First-principles data

Ga2O3 in the amorphous state, Ga atom (with a share of the trapped electrons; neighbours O at 1.95, 1.97, 1.99 and 2.04 Å; nearest metal Ga at 2.44 Å; 2.59 Å from the defect) at interstitial H (charge -1; as a hydroxyl; nearest metals Ga at 2.4 Å, Ga at 2.6 Å, Ga at 3.0 Å, Ga at 3.4 Å and Ga at 3.4 Å) by r²SCAN (remark: not checked against measurements; a learned potential made the glass; metals trap two of the electrons; includes a lasting rearrangement of the glass; without the cell's charged background, about 0.2 eV higher per unit of positive charge; with the core hole its sign may differ) -> initial-state Ga 1s binding-energy shift (relative to its element's mean in the defect-free film) 0.04 eV, initial-state Ga 1s binding-energy shift (relative to the same atom without the defect) -0.33 eV
cristobalite-like germanium(IV) selenide (#122), substitutional palladium impurity at the germanium site by r2SCAN+rVV10 with HSE06 band edges (remark: such peaks were too low in GaN) -> emission peak if radiative (electron capture at charge 0) 1.25 eV
clean (110) surface of copper, C atom (in C6H5CoO; bonded to H, 2 C and Co, and to Cu of the surface; one of 2 alike) of the adsorbed product of the step CoCp(CO)2 → Co(C5H5)(CO)* + CO*, coverage 0.93 per nm² by RPBE ΔSCF on r2SCAN+rVV10 geometries (remark: its lab check passed, but had no case like this; the product may have lower forms) -> core-level C 1s binding energy (from the Fermi level, calibrated to one measured line) 284.65 eV
HfO2 (hafnium(IV) oxide) (#29), polar orthorhombic structure, axes b < c < a, in tension along [001], other stresses relaxed by r²SCAN -> distance between the Hf-O neighbours that the load stretches most (at 9.1% tensile strain) 2.370 Å, distance between the Hf-O neighbours that the load stretches most (at 9.4% tensile strain) 2.392 Å, distance between the Hf-O neighbours that the load stretches most (at 9.7% tensile strain) 2.424 Å, distance between the Hf-O neighbours that the load stretches most (at 10% tensile strain) 2.463 Å
a single Fe adatom at an A step (with a square microfacet) of Au(111) by r2SCAN+rVV10 (remark: this method missed its lab check on metal adatoms; one such structure, met by chance) -> adsorption energy from the free atom, once it has entered or rearranged the surface -4.027 eV
Ru(0001)-(1×1)-H with H in all fcc hollows, C atom (in a molecule with no bond to the surface; bonded to 3 H and In; one of 3 alike) of intact adsorbed InMe3, coverage 0.99 per nm² by PBEsol ΔSCF on r2SCAN+rVV10 geometries (remark: its lab check passed, but had no case like this) -> core-level C 1s binding energy (from the Fermi level, calibrated to one measured line) 282.76 eV
near-interfacial H_i defect in an a-La2O3/a-HfO2 stack, 3.8 Å into the amorphous HfO2 from interface 1, bonded to 1 O at charge +1, bonded to 2 Hf + 2 La at charge -1 by HISS (remark: one site in one model; a metastable level in HSE06; its depth differs with its charge; the same calculation in HSE06 missed its lab check) -> transition level above valence band of amorphous La2O3 (0/-1) 1.44 eV
In2O3 in the amorphous state, O atom (neighbours In at 2.06 Å (which has 5 O), In at 2.08 Å (5 O), In at 2.08 Å (5 O); 2.52 Å from the defect) at an O vacancy (charge +2; the missing O was bonded to 4 In; nearest metals In at 2.4 Å, In at 2.4 Å, In at 2.4 Å, In at 2.5 Å and In at 3.1 Å), 1 eV broadening, energy scale calibrated to ZnO's measured peak by LAK with a full core hole on r2SCAN geometries (remark: such values missed their lab check; a learned potential made the glass) -> peak energy of the O K-edge absorption (5th of 5 peaks) 544.2 eV
bare (-111) surface of monoclinic ZrO2, Cl atom (in Cl3Si; bonded to Si) of the adsorbed product of the step SiCl3* → SiCl2* + Cl* (earlier: Si2Cl6 dissociates at its bond to SiCl3; SiCl3 = trichlorosilyl), coverage 0.75 per nm² by r2SCAN ΔSCF on r2SCAN+rVV10 geometries (remark: not checked against measurements; the product may have lower forms) -> core-level Cl 2p3/2 binding-energy shift (relative to Cl bonded to Si in gaseous Si2Cl6) -2.63 eV, initial-state part of the Cl 2p3/2 shift (relative to Cl bonded to Si in gaseous Si2Cl6) -1.45 eV, final-state (screening) part of the Cl 2p3/2 shift (relative to Cl bonded to Si in gaseous Si2Cl6) -1.18 eV
amorphous SiO2 with 4.1 OH per nm², reaction O-H* + O-SiHMe(OEt)* → (O)2SiHMe* + EtOH (later ligand exchange; following O-H* + SiHMe(OEt)2 → O-SiHMe(OEt)* + EtOH; the grafted Si is bonded to one O of the surface), 1.45 nm² cell by HSE06-D3(BJ)//r2SCAN+rVV10 (remark: one patch of a glass that a learned potential made; the reference surface relaxed to a lower form) -> computed gap of the thin slab with its surface states (before the step) 7.27 eV, highest occupied level of the slab (before the step, relative to vacuum) -8.64 eV, lowest unoccupied level of the slab (before the step, relative to vacuum) -1.37 eV, computed gap of the thin slab with its surface states (at the transition state) 6.63 eV, computed gap of the thin slab with its surface states (after the step, with any gaseous product gone) 7.28 eV, highest occupied level of the slab (after the step, with any gaseous product gone, relative to vacuum) -8.87 eV
3C-SiC:Ti (F-43m, [Ti] = 1.5×10²¹ cm⁻³, 3.12% of C sites), periodic array of neutral dopants, at the undoped r2SCAN lattice, site symmetry 3m, no spin-orbit coupling by LAK on r2SCAN geometries (remark: not checked against measurements) -> shift of the valence band edge on doping (aligned at the host's cores) -0.232 eV, spectral weight kept by the valence band edge 76 %, share of the valence band edge on Ti 4.1 %
the aqueous equilibrium [MoOF(OH)3(H2O)]⁻ ⇌ [MoOF(OH)4]²⁻ + H⁺ by ωB97M-V/SMD//B3LYP-D4 with 12 explicit outer waters (remark: this method missed its lab check; the method's mean absolute error on like measurements is 1.6 log units) -> pKa at 25 °C 9.7, standard Gibbs energy of reaction at 25 °C 55.6 kJ/mol
gaseous WO, name: tungsten monoxide by binary-encounter-Bethe (BEB) theory on G0W0 levels//ωB97X-D3(BJ) (remark: not checked against measurements; a ground state's spin is unsure) -> total electron-impact ionization cross section at 8 eV 0.0814 Å², total electron-impact ionization cross section at 10 eV 0.737 Å², total electron-impact ionization cross section at 12 eV 1.59 Å², total electron-impact ionization cross section at 15 eV 2.75 Å², total electron-impact ionization cross section at 20 eV 4.48 Å², total electron-impact ionization cross section at 30 eV 6.36 Å²
YAG (yttrium aluminium garnet) (#230), substitutional rhenium impurity at the yttrium site by DD-RSH-CAM -> emission width at 300 K (electron capture at charge +2) 0.89 eV
thallium-doped Si3Ge (P-4m2) containing 3.8×10²⁰ cm⁻³ of substitutional Tl_Ge (3.12% of that sublattice), ordered alloy, periodic array of neutral dopants, at the undoped r2SCAN lattice, no spin-orbit coupling by HSE06 on r2SCAN geometries (remark: not checked against measurements) -> Fermi level below the valence band edge (undoped host with as many holes in jellium) 0.186 eV
monoclinic HfO2 (P21/c) alloyed with Ca and W at 6.25% and 6.25% of the metal sites, respectively, stress-free, one quasi-random Hf28Ca2W2O64 cell by PBEsol -> mean static permittivity (at fixed strain) 19.6, lowest principal static permittivity (at fixed strain) 15.9, middle principal static permittivity (at fixed strain) 20.6, highest principal static permittivity (at fixed strain) 22.2
reaction Rh(EtCp)* → Rh(cyclo[C(CHCH3)CHCHCHCH])* + H* on Rh(100) by RPBE//rev-vdW-DF2 -> activation barrier from the adsorbed reactant 1.08 eV
bare NiSi(010), in the setting Pnma, whose b is the shortest axis, Si atom (bonded to 2 H and 2 N, and to 2 Ni of the surface) of intact adsorbed SiH2(NHtBu)2, coverage 0.44 per nm² by r2SCAN ΔSCF on r2SCAN+rVV10 geometries (remark: its lab check passed, but had no case like this; the thin slab distorts; the surface is metastable, as it has a lower form) -> core-level Si 2p3/2 binding energy (from the Fermi level, calibrated to one measured line) 101.22 eV, core-level Si 2p3/2 binding-energy shift (relative to the substrate's own line) 1.65 eV, initial-state part of the Si 2p3/2 shift (relative to the substrate's own line) 0.89 eV, final-state (screening) part of the Si 2p3/2 shift (relative to the substrate's own line) 0.76 eV
monoclinic P21/c HfO2 with 12.5% cation-site Sc doping and 3.12% of O sites vacant for charge compensation, clamped to the polar phase's (111) plane at +2% biaxial strain, in its own lowest orientation, one quasi-random Hf28Sc4O62 cell by HSE06 on r2SCAN+rVV10 geometries (remark: not checked against measurements) -> energy relative to the polar Pca21 film 12.0 meV per formula unit
initially bare TiN(100), with N replaced by 2 O at 5.6 per nm², recoil ejection of TiO from the surface, kick along the outward normal to the group TiO as a whole with ligands that it shared with its neighbours, which has 1 Ti-N, 3 Ti-O and 1 O-Ti bonds to the surface and whose Ti is outermost, 0.71 nm² cell at 0 K, one trajectory after a recoil of 13.4 eV by r2SCAN molecular dynamics -> force pulling the TiO back (at 92.98 fs) 1.91 eV/Å, force pulling the TiO back (at 124.52 fs) 0.98 eV/Å
hexagonal germanium(IV) oxide, pair made of an interstitial hydrogen atom and a substitutional hafnium impurity at the germanium site, charge +1, atom: Hf with 4 O at 1.91 to 2.08 Å, part of the defect by r2SCAN ΔSCF (remark: such values missed their lab check, which had only other elements; the frozen core may make Hf's shifts 10 to 20% too large) -> core-level Hf 4f binding-energy shift (relative to Hf on Ge's site at charge 0) 1.28 eV, initial-state part of the Hf 4f shift (relative to Hf on Ge's site at charge 0) 1.27 eV, final-state (screening) part of the Hf 4f shift (relative to Hf on Ge's site at charge 0) 0.01 eV
C on O's site with added H near the interface of amorphous Al2O3 on β-Ga2O3(-201), 3.4 Å into the β-Ga2O3 from interface 1 by HSE06 (remark: one site in one model; includes a wider rearrangement of the stack; an unsure charge correction; its depth differs with its charge; the passivant doesn't stay bonded at the defect; not checked against measurements) -> binding energy (positive if bound) relative to interstitial H 4.3 Å into the β-Ga2O3 (Fermi level at the VBM of β-Ga2O3) -0.56 eV, binding energy (positive if bound) relative to interstitial H 4.3 Å into the β-Ga2O3 (Fermi level at mid-gap of β-Ga2O3) -0.56 eV
amorphous In-Zn oxide (In:Zn = 1:2), O atom (bonded to 1 In and 3 Zn; 2.40 Å from the defect) at an O vacancy (charge 0; the missing O was bonded to 2 In and 2 Zn; nearest metals Zn at 1.5 Å, Zn at 1.6 Å, In at 2.3 Å, In at 2.6 Å and Zn at 2.9 Å) by r²SCAN (remark: not checked against measurements; a learned potential made the glass; with the core hole its sign may differ) -> initial-state O 1s binding-energy shift (relative to its element's mean in the defect-free film) 0.03 eV, initial-state O 1s binding-energy shift (relative to the same atom without the defect) 0.27 eV
reaction 5 TiF4(g) + 16 Si2Cl6(g) → Ti5Si3(s) + 19 SiCl4(g) + 10 SiCl2F2(g) by ωB97M-V with measured sublimation enthalpies and rev-vdW-DF2's formation energy of the solid (remark: this method missed its lab check) -> reaction enthalpy at 298 K -11.19 eV
β-trisilicon tetranitride (#176), pair made of a substitutional carbon impurity at the silicon site and a substitutional boron impurity at the silicon site, net spin 2 μB at charge +1 and 1 μB at charge 0, in a metastable form at charge 0 by r2SCAN + one-dimensional multiphonon theory with HSE06 coupling (remark: such values missed their lab check badly, and real capture can be far faster) -> direct multiphonon capture cross-section at 300 K (hole capture at charge 0) 1.6e-15 cm²
Hf (hafnium metal) (#194), Cr_i diffusion by r²SCAN -> magnetic moment of Cr (at the transition state) 0 μB, relaxation volume (at the transition state) 15.3 Å³, shortest Cr-Hf distance (at the transition state) 2.38 Å
net deposition reaction MoCl5(g) + 11/3 SiH3CH3(g) = MoSi2(s) + 5/3 SiCl3CH3(g) + 9/2 H2(g) + 2 CH4(g) by CCSD(T) with measured sublimation enthalpies and rev-vdW-DF2's formation energy of the solid -> reaction enthalpy at 298 K -7.75 eV
amorphous GaZnO_x (Ga/Zn = 1/2), O atom (bonded to 4 Zn; 3.17 Å from the defect) at interstitial H (charge -1; as a hydroxyl; nearest metals Zn at 2.5 Å, Ga at 2.5 Å, Zn at 2.6 Å, Zn at 2.7 Å and Zn at 3.0 Å) by LAK on r2SCAN geometries (remark: such values missed their lab check; a learned potential made the glass; metals trap two of the electrons, and in HSE06 such forms are almost never as stable as charge +1; includes a lasting rearrangement of the glass) -> quadrupole coupling C_Q of ¹⁷O 1.87 MHz
Si2N2O in the amorphous state, reaction Si-N + H2S → Si-SH + H-N of one molecule with one Si-N bond, at one 1.75 Å bond picked as typical, with the attacked Si bonded to 1 O and 3 N, and the leaving N to 3 Si at angles of 87° and 134° to the bond by r2SCAN+rVV10 (remark: not checked against measurements; a learned potential made the glass) -> energy of the molecule beside the bond before it reacts (relative to the free gas and the empty glass) 0.03 eV
BH3* on Mo(110) at an acac precoverage of 2.3 nm⁻², 1.75 nm² cell, acac: acetylacetonate by rev-vdW-DF2 (remark: the layer has a lower arrangement that the search missed) -> net Bader charge on the adsorbate -0.74 e, work function change on adsorption -0.05 eV, highest harmonic wavenumber of the adsorbate 2106 cm-1
single Y atom on S-deficient freestanding monolayer 1T-PtS2, with a closest pair of S atoms removed from the top and bottom surfaces by r2SCAN+rVV10 (remark: not checked against measurements; the empty opening is metastable; leaving the opening costs more; a lower state that displaces an atom of the sheet isn't counted) -> barrier to pass through the sheet from its deepest site 1.55 eV
the aqueous oxidation of the Ge-Si bond of Ge(OH)3-SiH3 (a cluster model of SiGe) by peracetic acid with HF, 3 further explicit waters, etchant at 1 mol/L, its parts already together, multistep oxidation by LC-ωPBE-D3(BJ)/SMD//B3LYP-D4 (remark: this method missed its lab check) -> Gibbs energy of the ninth transition state relative to the separated reactants (Ge-O forms, O-O breaks and 3 H transfers, 25 °C) 74.3 kJ/mol, Gibbs energy of the product complex relative to the separated reactants (25 °C) -449.1 kJ/mol